First-principles data

| Crystal | Space group | Theory | Result |
|---|---|---|---|
| tetragonal Ag2CuIn | #119 | DFT (r2SCAN) | bare conduction-electron plasma energy Ep 8.84 eV; minimum unscreened plasma energy over polarizations 8.79 eV; lowest plasmon frequency 8.91 eV; LSPR quality factor −ε′/ε″ (λ = 633 nm) 1.4; αs (opaque sample) 20 %; visible light transmittance of a 10 nm film 35 % |
| orthorhombic ordered CsI0.8Cl0.2 | #71 | r2SCAN+rVV10 | avg. Bader charge (Cs) 0.82 e; avg. Bader charge (I) -0.81 e; avg. Bader charge (Cl) -0.87 e |
| tetragonal Sr2In7Sn | #115 | DFT (r2SCAN) | volume-normalized absorption cross section of a small nanosphere in water (400–700 nm) 11 μm²/μm³; volume-normalized absorption cross section of a small nanosphere in water (700–1350 nm) 4.4 μm²/μm³ |
| rhombohedral TbHoN2 | #166 | r2SCAN shifted to the HSE06 gap | long-wavelength limit of the optical refractive index n∞ 3.11; ε∞ 9.68; n(589 nm) 2.92; Δn(λ → ∞) 0.003; optical anisotropy Δn (589 nm) 0.005; optical absorption edge at 1 μm⁻¹ (direct transitions only) 1.26 eV |
| InSn5 | Cmmm | DFT (r2SCAN) | Im ε_inter at ħω = 3 eV 7.1; Im ε_inter at ħω = 5 eV 1.3 |
| monoclinic Tl2PaPuSe4 | #10 | r2SCAN+rVV10 | volume per atom 29.6 Å³ per atom |
| tetragonal CaFeB | #129 | r2SCAN+rVV10 | total magnetic moment per atom 0.34 μB per atom |
| Sc2SnO2 | I4/mmm | DFT (r2SCAN) | avg. Bader charge (Sc) 1.93 e; avg. Bader charge (Sn) -1.14 e; avg. Bader charge (O) -1.36 e |
| orthorhombic ZrHI3 | #46 | r2SCAN+rVV10 | effective mass of electrons 2.00 m₀ |
| tetragonal FeTaNbO6 | #102 | r2SCAN+U | ∂Eg/∂p -14.9 meV/GPa; computed band-gap deformation potential dE_g/d ln V 2.96 eV; computed slope of the minimum direct gap vs. ln(V/V0) 2.77 eV; fractional change in magnetic moment per fractional change in volume 0.08; B 200 GPa |
| BaCdP4O12 | P21/c | r2SCAN with spin–orbit coupling | valence-band spin-splitting energy 0.00 meV; α (VB spin splitting) 0.00 eV Å; conduction band spin-splitting energy 0.00 meV; conduction band spin splitting parameter αc 0.00 eV Å |
| orthoferrite EuFeO3 | #62 | r2SCAN+U | ∂Eg/∂p -4.2 meV/GPa; computed band-gap deformation potential dE_g/d ln V 0.78 eV; computed slope of the minimum direct gap vs. ln(V/V0) 0.80 eV; fractional change in magnetic moment per fractional change in volume 0.11; B 183 GPa |